1. O/TiN(111) (1 ML in bulk-continuation N sites, 1/3 of the O present as OH), surface O atom (bonded to 3 Ti, and to Al of the adsorbate; 0.1 Å above the adsorbate-free surface's top heavy atom) beside intact adsorbed AlCl3, 1.08 nm⁻² coverage: PBEsol ΔSCF on r2SCAN+rVV10 geometries (remark: its lab check passed, but had no case like this; an idealized termination) O 1s core-electron binding energy (CEBE) from E_F on a scale anchored to one measured line 531.35 eV
2. gas-phase reaction Hf(CH3O)(MeCp)2(CH3) + C6H5OH → Hf(OC6H5)(MeCp)2(CH3) + CH3OH, second reactant: a molecular model of a phenolic hydroxyl; surface modeled: an oxidised carbon mask, or a resist: transition-state theory with Eckart tunneling on r2SCAN-D4//ωB97X-D3(BJ) (remark: not checked against measurements; overstated, as the saddle lies below the reactants) decadic logarithm of the reaction rate constant in cm³ per molecule per second at 100 °C in the high-pressure limit -16.0, decadic logarithm of the reaction rate constant in cm³ per molecule per second at 200 °C in the high-pressure limit -16.2, decadic logarithm of the reaction rate constant in cm³ per molecule per second at 300 °C in the high-pressure limit -16.4, decadic logarithm of the reaction rate constant in cm³ per molecule per second at 400 °C in the high-pressure limit -16.4
3. rutile germanium dioxide (space group P42/mnm), O-site N (NO), charge +2, spin 1/2, about C1 symmetry, nucleus: Ge with 5 O at 1.76 to 2.18 Å and 1 N at 1.86 Å, 1.86 Å from the atom with the most spin: PBEsol on HSE06 geometries (remark: this charge is never the stable one; the isotropic part lacks core polarization) isotropic component of the germanium-73 hyperfine tensor 11.7 MHz, anisotropic ⁷³Ge hyperfine coupling constant b (A∥ = a + 2b) 0.14 MHz
4. (110) silicon with HfO2 over an interlayer of SiO2, Si atom (bonded to 3 Si at 2.37 to 2.39 Å; 3.8 Å from the defect's centre; 0.3 Å into the Si from the Si/SiO2 interface at the channel's lower face) at interstitial H (charge -1; 2.3 Å into the amorphous SiO2 from the SiO2/HfO2 interface nearest the channel's lower face) in a stack: r2SCAN ΔSCF on HSE06 geometries (remark: atoms' shifts narrowly missed their lab check; one small model of the interface; a bond of the stack has broken; the frozen core made Si's shifts 12% too large in test molecules) silicon 2p core-electron binding energy relative to its average inside the Si with the defect absent -1.32 eV
5. β-Si3N4 (space group P63/m), Nb on Si's site, charge +1, no free-carrier scattering, 1e20 defects/cm³: HSE06 (partly with r2SCAN force constants) + T-matrix and Boltzmann transport (remark: the same calculation in r2SCAN missed its lab check on dopants that give free carriers; the defect's scattering is probably a little low; this method makes the pure crystal's conductivity far too high) mean defect-induced phonon scattering rate at 2 THz 2.4 ns⁻¹, mean defect-induced phonon scattering rate at 3 THz 43 ns⁻¹, mean defect-induced phonon scattering rate at 4 THz 180 ns⁻¹, mean defect-induced phonon scattering rate at 6 THz 180 ns⁻¹, mean defect-induced phonon scattering rate at 8 THz 130 ns⁻¹, mean defect-induced phonon scattering rate at 12 THz 110 ns⁻¹
6. polar orthorhombic (Pca21) HfO2 with Ce on 6.25% of the cation sites, (001) film, 0% biaxial strain, Hf30Ce2O64 SQS cell, homogeneous polarization switching via the tetragonal phase: r2SCAN+rVV10 transition-state cell volume normalized per cation site 33.66 Å³, calculated electronic band gap (at the transition state) 2.67 eV
7. Cl(ads) on Mo3Si(110) (Si termination, C6H6 precoverage 3.0 nm⁻²), 2.03 nm² of surface per periodic cell: RPBE//rev-vdW-DF2 (remark: the same calculation in rev-vdW-DF2 missed its lab check on clean surfaces) binding energy to the surface (negative if bound) -2.71 eV
8. organosilicate glass (SiCOH) with one methyl group to three Si (modelled as Si30C10O55H30), reaction Si-CH3 + HCl → Si-Cl + CH4 of one molecule with one Si-CH3 bond, mean over 3 typical bonds: r2SCAN on r2SCAN+rVV10 geometries (remark: the same calculation in r2SCAN+rVV10 missed its lab check on reaction energies; the glass is a bond-switching model) ΔE_r (free gas + empty glass → reacted glass + free gaseous byproduct, < 0 if favorable) -1.01 eV
9. gaseous SbH2(vinyl), name: dihydrido(vinyl)antimony: B2GP-PLYP-D3(BJ)//ωB97X-D3(BJ) (remark: not checked against measurements; the ion is at best metastable) adiabatic electron affinity (AEA) -0.57 eV, E(neutral) − E(anion) at the anion's equilibrium geometry 0.50 eV
10. hexagonal lanthanum oxide (space group P-3m1), La-site Al (AlLa), ground-state structure at each charge state q: HSE (remark: not checked against measurements) transition level ε(1+/0) measured from the VBM 0.70 eV, pressure dependence of the (+1/0) level above E_V, d(E_T − E_V)/dP 0 meV/GPa, rate of change with pressure of E_C − E_T for the (+1/0) level 5 meV/GPa
11. sublimation 1/4 Zn4(C5H9O)4(Et)4(s) → ZnC7H14O(g) (C5H9O has SMILES [O-]C1CCCC1), molecular crystal, P21, Z = 2 (primitive cell): r2SCAN-D4//rev-vdW-DF2 (remark: the same calculation in rev-vdW-DF2 missed its lab check on differences between like compounds) static sublimation energy without vibrational contributions 175.4 kJ mol⁻¹, subl. enthalpy (298 K, ΔE_static − 2RT approximation) 170.4 kJ mol⁻¹
12. interstitial H in amorphous InGaZnO4 of low density (4.75 g/cm³), 168-atom sample no. 5, Fermi level at the conduction band minimum, against ½H2: HSE (remark: a learned potential made the glass; the activation energy is too high, to judge by measurements) formation plus migration energy for long-range diffusion, from the lowest-energy site, charge state +1 0.75 eV
13. Al3Li (space group Pm-3m), Cl on Al's site: r²SCAN ΔV_rel, 216-site supercell 12.5 Å³, minimum interatomic distance between the defect atom and Li 2.41 Å, distance of the Cl defect atom from the centre of its site 0.62 Å, net atomic charge of the Cl defect atom from Bader analysis -1.04 e
14. EBCHDRu/CH3CH2OH thermal ALD process for Ru on Ru(0001), doses: 10 Pa for 2 s then 100 Pa for 10 s, with 5 s purges, PhEt: ethylbenzene, chd: 1,3-cyclohexadiene: a mean-field microkinetic model on r2SCAN+rVV10//rev-vdW-DF2 (worse than guessing on published processes) (remark: this model missed its lab check; the model has no sink for the precursor's carbon, so any that stays limits growth; no growth of Ru, with solid C favoured; that may be false, as this functional puts deposition too far uphill) net growth per cycle of ruthenium at a deposition temperature of 100 °C 0.00 atoms/nm², net growth per cycle of ruthenium at a deposition temperature of 200 °C 0.00 atoms/nm², net growth per cycle of ruthenium at a deposition temperature of 300 °C 0.00 atoms/nm², net growth per cycle of ruthenium at a deposition temperature of 400 °C 0.00 atoms/nm²
15. cubic Laves phase Pd2Sr (space group Fd-3m), r2SCAN-relaxed structure: PBEsol + Boltzmann transport with a constant relaxation time (remark: the same calculation in r2SCAN missed its lab check on Hall coefficients for a constant mean free path; the mean Hall coefficient's sign depends on the scattering that is assumed) ordinary low-field Hall coefficient R_H at 295 K (negative for electrons) 0.074 ×10⁻¹⁰ m³/C
16. m-HfO2 (-101) slab in vacuum (P21/c, 8 cation layers), adsorbate density 3 HF/35 Å² on each face: r2SCAN+rVV10 (remark: not checked against measurements) ⟨d_bond⟩ in cation layer 1 from the surface (both faces averaged) 2.098 Å, ⟨d_bond⟩ in cation layer 2 from the surface (both faces averaged) 2.129 Å, ⟨d_bond⟩ in cation layer 3 from the surface (both faces averaged) 2.125 Å, ⟨d_bond⟩ in cation layer 4 from the surface (both faces averaged) 2.125 Å
17. YSi (yttrium monosilicide) (space group Cmcm), vacancy-mediated Si self-diffusion jump, d = 3.84 Å, Δ(x, y, z) = (0, 0, -1) in fractional coordinates: r²SCAN (remark: not checked against measurements; not relaxed in its magnetic state) migration barrier 3.21 eV
18. isolated Ru adatom on W(110) with 25% Pd in the top layer: transition-state theory on RPBE with r2SCAN+rVV10's prefactor (remark: not checked against measurements; the added element's arrangement is assumed; the prefactor is assumed, and may be tenfold off) rate constant k_ex(25 °C) per path for exchange with a surface atom 2e-10 s⁻¹, rate constant k_ex(100 °C) per path for exchange with a surface atom 5.5e-06 s⁻¹, rate constant k_ex(250 °C) per path for exchange with a surface atom 0.61 s⁻¹, rate constant k_ex(400 °C) per path for exchange with a surface atom 390 s⁻¹
19. Hf0.5Zr0.5O2 in the tetragonal P42/nmc structure with Ga replacing 6.25% of the cations, charge-balanced by vacancies on 1.56% of the O sites, polar-phase (001) in-plane lattice, ε_∥ = 0%, this phase in its lowest-energy epitaxial orientation, single quasirandom Hf15Zr15Ga2O63 supercell: r2SCAN+rVV10 (remark: the tetragonal cell is distorted, and is tetragonal only on average) average Bader charge of Ga 1.99 e, average Bader charge of Hf 2.73 e, average Bader charge of Zr 2.69 e, average Bader charge of O -1.35 e
20. amorphous multicomponent oxide with In, Ga and Zn cations in a mole ratio of 4:2:3, O atom (bonded to 3 In and 1 Zn; 3.94 Å from the defect) at interstitial H (charge -1; as a hydroxyl; nearest metals In at 2.6 Å, In at 2.7 Å, In at 3.0 Å, Zn at 3.0 Å and In at 3.2 Å): LAK on r2SCAN geometries (remark: such values missed their lab check; a learned potential made the glass; metals trap two of the electrons, and in HSE06 such forms are almost never as stable as charge +1) ¹⁷O quadrupolar coupling constant C_Q -3.25 MHz
21. amorphous indium-gallium oxide (3:1 In:Ga), In atom (neighbours O at 2.05, 2.10, 2.11, 2.11 and 2.18 Å; nearest metal In at 3.20 Å; 2.25 Å from the defect) at an O vacancy (charge +2; the missing O was bonded to 1 In and 2 Ga; nearest metals Ga at 2.0 Å, Ga at 2.1 Å, In at 2.2 Å, Ga at 3.2 Å and In at 3.2 Å): HSE06 on r2SCAN geometries (remark: such values missed their lab check, which had only other elements; a learned potential made the glass) nuclear quadrupole interaction constant C_Q(¹¹⁵In) 190 MHz, EFG asymmetry parameter η 0.45
22. amorphous phase of Zr2Al2O7, reaction Al-O + H2O → Al-OH + H-O of one molecule with one Al-O bond, search over bonds of this kind, lowest result: PBE0-D3(BJ) on r2SCAN+rVV10 geometries (remark: the same calculation in r2SCAN+rVV10 missed its lab check on reaction energies; a learned potential made the glass; the search is unsure in glasses with a metal; the attacked bond doesn't fully break) reaction energy relative to the gas-phase molecule and the pristine glass (negative = exothermic) -0.94 eV
23. gaseous RuMeF3⁺, doublet, rearranged, cation of: trifluoro(methyl)ruthenium: B2GP-PLYP-D3(BJ)//ωB97X-D3(BJ) (remark: a ground state's spin is unsure; lacks the spin-orbit correction) quartet-state electronic energy with respect to the doublet state 0.00 eV
24. single Pb adatom on suspended graphene with a tetravacancy made by removing one C atom and its three neighbours, each of its 6 edge atoms terminated by one H: RPBE on r2SCAN+rVV10 geometries (remark: not checked against measurements) penetration barrier through the sheet from the landing site 1.52 eV
25. a-SiO2 (4.1 OH/nm²), HfCl4 adsorbed on a full inhibitor layer of trimethoxy(propyl)silane (bound by Si(nPr)(OMe)3 + H* → SiC5H13O2* + CH4O; 2.8 per nm²), cell footprint 1.45 nm²: transition-state theory on HSE06-D3(BJ)//r2SCAN+rVV10 (remark: not checked against measurements; one patch of a glass that a learned potential made; the slab has a lower form; with estimated vibrations) molecular desorption activation energy from the local Arrhenius slope at 250 °C 0.95 eV, log10[k_des,mol (s⁻¹)] at 150 °C 7.7, log10[k_des,mol (s⁻¹)] at 250 °C 9.9, log10[k_des,mol (s⁻¹)] at 350 °C 11.4
26. amorphous multicomponent oxide with In, Ga and Zn cations in a mole ratio of 1:1:2, Zn atom (neighbours O at 1.84, 1.91 and 2.01 Å; nearest metal Zn at 2.90 Å; 1.96 Å from the defect) at an O vacancy (charge +1; the missing O was bonded to 2 In and 2 Zn; nearest metals Zn at 2.0 Å, In at 2.1 Å, In at 2.3 Å, Zn at 2.4 Å and In at 3.2 Å): HSE06 on r2SCAN geometries (remark: a learned potential made the glass; this form is never the stable one in HSE06) s-channel spin population in the atom's projector augmented-wave sphere 0.007 electrons, atomic p spin population (PAW sphere) 0.019 electrons, d-projected spin population within the atomic PAW sphere 0.014 electrons
27. wurtzite AlN with In on 50% of the cation sites, stress-free, one quasi-random Al24In24N48 cell: GGA-PBEsol (remark: the same calculation in r2SCAN+rVV10 missed its lab check) kt² 5.1 %
28. Cu (copper) (space group Fm-3m), (7 7 -1) face, unreconstructed (110) vicinal: GGA-PBEsol (remark: not checked against measurements) surface energy γ 1.88 J/m2
29. Ga8Ag3Y3 (space group Immm), r²SCAN geometry, a < b < c setting: LAK (ρ₀λ)_a, constant mean free path 27.5 ×10⁻¹⁶ Ω m², resistivity–mean free path product for transport along b, constant-λ approximation 50.5 ×10⁻¹⁶ Ω m², ρλ along the c axis at constant λ 29.1 ×10⁻¹⁶ Ω m², constant-mean-free-path ρλ (harmonic mean over the three principal axes) 33.1 ×10⁻¹⁶ Ω m²
30. interstitial hydrogen in amorphous indium gallium zinc oxide (In:Ga:Zn = 1:3:6), defect charge -1, H bridging two Zn at 1.57 and 1.88 Å, H to nearest O 2.35 Å: r²SCAN (remark: a learned potential made the glass; this method's wavenumbers just missed their lab check) frequency of the highest harmonic H mode 1796 cm^-1, net charge on H by Bader partitioning -0.41 e
31. the reaction CH2CHCH2NC* → CH2CHCHNC* + H* on Ni-terminated δ-Ni2Si(100) (axes b < a < c): harmonic transition-state theory on RPBE//rev-vdW-DF2 log10 of the forward rate constant in s⁻¹ at 200 °C 3.2, log10 of the forward rate constant in s⁻¹ at 300 °C 4.9, log10 of the forward rate constant in s⁻¹ at 400 °C 6.1, log10(k_rev/s⁻¹) at 300 °C, per site at unit coverages 7.6
32. gaseous TiF4(AsH3)⁺, doublet, in loosely held pieces, cation of: (arsine)tetrafluorotitanium: ωB97X-D3(BJ) shortest Ti–F distance 1.725 Å, distance between the titanium and arsenic atoms 4.314 Å